Simulation summary

- the reaction (CH3)2NNH2* → CH3N(CH2)NH2* + H* on Rh(111) precovered with 3.0 CH2CHCH2 per nm², 1.01 nm² cell: RPBE//rev-vdW-DF2 (remark: the barrier may be too high, as the path starts above the reactants' lowest state; the layer rearranges into a higher form than its reference, and a lower one may exist; the reactant is unbound in this method, so this means little) activation energy (Ea) relative to the adsorbed reactant state 1.20 eV
- the reaction CH2CH2C(O)CHCCCH* → CH2CH2CO* + CHCCCH* on Ir(100): rev-vdW-DF2 (remark: this method missed its lab check; close to its periodic image, so may depend on the cell's size; the barrier may be too low, as DFT didn't follow the whole path) activation energy (Ea) relative to the adsorbed reactant state 0.72 eV
- reaction acac* → CH3C(CH)O* + CH3CO* on Al/Ru-terminated RuAl(110), acac: acetylacetonate: r²SCAN+rVV10//rev-vdW-DF2 (remark: the same calculation in rev-vdW-DF2 missed its lab check; the slab's lower magnetic state isn't used) activation energy (Ea) relative to the adsorbed reactant state 0.77 eV
- SiBrI* ⟶ SiI* + Br* on the Si-terminated ZrSi2(021) surface (c < a < b): rev-vdW-DF2 (remark: this method missed its lab check) activation energy (Ea) relative to the adsorbed reactant state 0.10 eV